{"formula": "initially bare Ru(0001), then modified (added O: 5.3 per nm²)", "case": "recoil ejection of Ru from the surface, kick along the outward normal to the Ru atom, which has 9 Ru-Ru and 2 Ru-O bonds to the surface and lies 1.21 Å below the highest atom, 0.76 nm² cell at 0 K, one trajectory after a recoil of 11.19 eV", "xc": "r2SCAN molecular dynamics", "height of the Ru atom above its initial position at 111.2 fs [Å]": 3.52, "height of the Ru atom above its initial position at 144.2 fs [Å]": 4.03, "height of the Ru atom above its initial position at 186.2 fs [Å]": 4.52}